PtAg (Pm3̄m) / r2SCAN meta-GGA / mass per unit volume: 15.45 g/cc / mean NN distance: 2.765 Å / unit-cell edge length a: 3.193 Å / mean bond length between the Ag site and its 8 nearest neighbours: 2.765 Å
C₁₆H₂₂Br₆F₂Sb₂Sn (P1̄) / rVV10 / mass per unit volume: 2.652 g/cc / mean NN distance: 1.416 Å / unit-cell edge length a: 7.751 Å / lattice parameter b: 9.226 Å / cell parameter along the c axis: 10.55 Å / mean bond length between the Sb site and its 2 nearest neighbours: 1.705 Å
BaTeBr6 (C2/m) / DFT (PBEsol) / mass per unit volume: 4.343 g/cc / mean NN distance: 2.785 Å / unit-cell edge length a: 8.631 Å / lattice parameter b: 9.409 Å / cell parameter along the c axis: 7.957 Å / lattice angle β of the conventional cell: 118.3 degrees
As (Pm-3m) / DFT (PBEsol) / mass per unit volume: 6.385 g/cc / mean NN distance: 2.691 Å / unit-cell edge length a: 2.691 Å / mean bond length between the As site and its 6 nearest neighbours: 2.691 Å [measured: As (grey metallic (rhombohedral), R-3m): density 5.72 g/cm³]
Zr2W3TiC6 (P4mm) / r2SCAN meta-GGA / mass per unit volume: 10.59 g/cc / mean NN distance: 2.181 Å / unit-cell edge length a: 3.165 Å / cell parameter along the c axis: 13.37 Å / mean bond length between the Zr site and its 6 nearest neighbours: 2.251 Å
TaMo₁₅ (Pm3̄m), +1.5% isotropic strain within the (001) plane / r2SCAN meta-GGA / mass per unit volume: 10.45 g/cc / mean NN distance: 2.747 Å / minimum first-shell distance around Ta: 2.772 Å / maximum distance from Ta to its first-shell neighbors: 2.772 Å / lattice strain perpendicular to the (001) planes: -0.841 %
V4AlSn (I422) / r2SCAN meta-GGA / mass per unit volume: 6.183 g/cc / mean NN distance: 2.338 Å / unit-cell edge length a: 6.020 Å / cell parameter along the c axis: 5.180 Å / mean bond length between the V site and its 5 nearest neighbours: 2.597 Å
Nb4Ru3PtSi8 (I-42m) / r2SCAN meta-GGA / mass per unit volume: 7.562 g/cc / mean NN distance: 2.553 Å / unit-cell edge length a: 5.313 Å / cell parameter along the c axis: 17.03 Å / mean bond length between the Ru site and its 8 nearest neighbours: 2.538 Å
Ni₄FeGa₅ (P4/mmm) / r2SCAN meta-GGA / mass per unit volume: 8.956 g/cc / mean NN distance: 2.477 Å / unit-cell edge length a: 2.886 Å / cell parameter along the c axis: 14.23 Å
Ti₂Cu₂GeSiSb₂ (P4̄m2) / r2SCAN meta-GGA / mass per unit volume: 6.957 g/cc / mean NN distance: 2.652 Å / unit-cell edge length a: 3.698 Å / cell parameter along the c axis: 9.896 Å / mean bond length between the Ti site and its 8 nearest neighbours: 2.770 Å
Ti₂Ta₂Ru₂Co₃Ni₃ (Cm) / r2SCAN meta-GGA / mass per unit volume: 10.77 g/cc / mean NN distance: 2.454 Å / unit-cell edge length a: 8.181 Å / lattice parameter b: 4.736 Å / cell parameter along the c axis: 8.501 Å / lattice angle β of the conventional cell: 108.6 degrees
PbZn₂SeTe₂ (P3m1) / r2SCAN meta-GGA / mass per unit volume: 5.947 g/cc / mean NN distance: 2.666 Å / unit-cell edge length a: 4.244 Å / cell parameter along the c axis: 12.03 Å / mean bond length between the Zn site and its 4 nearest neighbours: 2.604 Å
KH₂OCl (Pmma) / DFT (PBEsol) / mass per unit volume: 1.701 g/cc / mean NN distance: 1.566 Å / unit-cell edge length a: 7.886 Å / lattice parameter b: 4.362 Å / cell parameter along the c axis: 5.252 Å / mean bond length between the K site and its 2 nearest neighbours: 2.726 Å
Na2InBiI6 (R3) / r2SCAN meta-GGA / mass per unit volume: 4.484 g/cc / mean NN distance: 3.152 Å / unit-cell edge length a: 8.052 Å / cell parameter along the c axis: 22.38 Å / mean bond length between the I site and its 4 nearest neighbours: 3.254 Å
CoGa₂O₆ (Pnnm), AFM, alternating (001) planes / r2SCAN meta-GGA / mass per unit volume: 5.308 g/cc / mean NN distance: 1.853 Å
Mn5Co2Ni5 (C2/m) / DFT (PBEsol) (remark: doubtful) / mass per unit volume: 8.744 g/cc / mean NN distance: 2.430 Å / unit-cell edge length a: 10.69 Å / lattice parameter b: 3.569 Å / cell parameter along the c axis: 7.671 Å / lattice angle β of the conventional cell: 117.1 degrees
TaMoIrRh (Pmmm) / r2SCAN meta-GGA / mass per unit volume: 15.68 g/cc / mean NN distance: 2.764 Å / unit-cell edge length a: 3.887 Å / lattice parameter b: 3.931 Å / cell parameter along the c axis: 3.965 Å / mean bond length between the Ta site and its 12 nearest neighbours: 2.777 Å
GeTiO₃ (P4mm) / HSE06 hybrid DFT / mass per unit volume: 4.370 g/cc / mean NN distance: 1.896 Å / unit-cell edge length a: 3.722 Å / cell parameter along the c axis: 4.623 Å / mean bond length between the Ti site and its 5 nearest neighbours: 1.912 Å
Ba₂Lu₂Se₅ (Ima2) / r2SCAN meta-GGA / mass per unit volume: 5.665 g/cc / mean NN distance: 2.807 Å / unit-cell edge length a: 20.31 Å / lattice parameter b: 7.907 Å / cell parameter along the c axis: 7.443 Å / mean bond length between the Se site and its 2 nearest neighbours: 2.732 Å
Ir7NiGe4 (C2/m) / DFT (PBEsol) / mass per unit volume: 16.82 g/cc / mean NN distance: 2.518 Å / unit-cell edge length a: 12.01 Å / lattice parameter b: 3.870 Å / cell parameter along the c axis: 8.323 Å / lattice angle β of the conventional cell: 120.1 degrees
HgSnBi2 (Pm-3m) / r2SCAN meta-GGA / mass per unit volume: 10.27 g/cc / mean NN distance: 3.268 Å / unit-cell edge length a: 7.813 Å
HfTiVS₆ (P3m1) / r2SCAN+D3(BJ) / mass per unit volume: 4.430 g/cc / mean NN distance: 2.441 Å / unit-cell edge length a: 3.445 Å / cell parameter along the c axis: 17.13 Å / mean bond length between the S site and its 3 nearest neighbours: 2.441 Å
Ti₆RuPd (Pm3̄) / DFT (PBEsol) / mass per unit volume: 6.676 g/cc / mean NN distance: 2.558 Å / unit-cell edge length a: 4.974 Å / mean bond length between the Ru site and its 12 nearest neighbours: 2.780 Å
Zn₂SnSiW₂O₁₂ (P3̄) / DFT (PBEsol) / mass per unit volume: 7.494 g/cc / mean NN distance: 1.882 Å / unit-cell edge length a: 4.943 Å / cell parameter along the c axis: 8.766 Å / mean bond length between the Si site and its 6 nearest neighbours: 1.803 Å